Simulation summary

compound	space group	functional	DOS within ~0.2 eV of E_F [states/eV per atom]
WTe3	Cmcm	DFT (r2SCAN)	0.364